compound & space group & system & functional & theoretical energy gap [eV] \\
\hline
Sr2Bi2O2Te3 & C2/m & (010) surface, 8.5 Å film & WC & 0.92 \\